DFT results

## w-GaN:In with In at 16.7% of cation sites, (0001) film, εxx = εyy = +3%, single SQS cell (Ga₄₀In₈N₄₈)
DFT-r2SCAN results
remark: not checked against measurements
ε⊥^S (static, E ⊥ c): 11.33
ε33^S (static): 11.77

## wurtzite AlN with Gd on 8.33% of the cation sites, (0001) film at +3% biaxial strain, one quasi-random Al44Gd4N48 cell
DFT-PBEsol results
remark: not checked against measurements
ε⊥^S (static, E ⊥ c): 9.69
ε33^S (static): 12.03

## w-GaN:Y with Y at 16.7% of cation sites, zero external stress, random alloy modelled by one Ga₄₀Y₈N₄₈ SQS
DFT-PBEsol results
remark: not checked against measurements
ε⊥^S (static, E ⊥ c): 11.22
ε33^S (static): 13.28

## Ca/Si co-substituted wurtzite GaN with cation-site fractions of 16.7% Ca and 16.7% Si, (0001) film, εxx = εyy = -2%, single SQS cell (Ga₃₂Ca₈Si₈N₄₈)
DFT-PBEsol results
remark: not checked against measurements
ε⊥^S (static, E ⊥ c): 10.67
ε33^S (static): 12.50

## wurtzite GaN with Sc on 50% of the cation sites, stress-free, one quasi-random Ga24Sc24N48 cell
DFT (LDA) results
remark: not checked against measurements
ε⊥^S (static, E ⊥ c): 11.50
ε33^S (static): 16.60

## w-ZnO:Be with Be at 25% of cation sites, (0001) film, εxx = εyy = -3%, single SQS cell (Zn₃₆Be₁₂O₄₈)
DFT (LDA) results
remark: not checked against measurements
ε⊥^S (static, E ⊥ c): 8.22
ε33^S (static): 9.32

## w-GaN:Sc with Sc at 41.7% of cation sites, (0001) film, εxx = εyy = 0%, single SQS cell (Ga₂₈Sc₂₀N₄₈)
r2SCAN+rVV10 results
remark: not checked against measurements
ε⊥^S (static, E ⊥ c): 10.86
ε33^S (static): 13.78

## w-GaN:B with B at 2.08% of cation sites, zero external stress, random alloy modelled by one Ga₄₇BN₄₈ SQS
DFT-r2SCAN results
remark: not checked against measurements
ε⊥^S (static, E ⊥ c): 9.68
ε33^S (static): 10.68

## wurtzite AlN alloyed with Y at 16.7% of cation sites, where Y-containing and Y-free basal cation planes alternate, unstrained Al₄₀Y₈N₄₈ supercell
DFT-HSE06 results
ε⊥^S (static, E ⊥ c): 9.16
ε33^S (static): 10.29

## wurtzite Al₀.₇₅Sc₀.₂₅N carrying Zn on the cation sublattice at 4.17% site occupancy and O on the anion sublattice at 4.17% site occupancy, zero external stress, random alloy modelled by one Al₃₄Sc₁₂Zn₂N₄₆O₂ SQS
DFT (LDA) results
ε⊥^S (static, E ⊥ c): 9.52
ε33^S (static): 12.67

## wurtzite GaN with La on 16.7% of the cation sites, (0001) film at -1% biaxial strain, one quasi-random Ga40La8N48 cell
DFT-r2SCAN results
remark: not checked against measurements
ε⊥^S (static, E ⊥ c): 12.57
ε33^S (static): 14.44

## Zn/Hf co-substituted wurtzite GaN with cation-site fractions of 25% Zn and 25% Hf, zero external stress, random alloy modelled by one Ga₂₄Zn₁₂Hf₁₂N₄₈ SQS
r2SCAN+rVV10 results
remark: not checked against measurements
ε⊥^S (static, E ⊥ c): 11.18
ε33^S (static): 15.89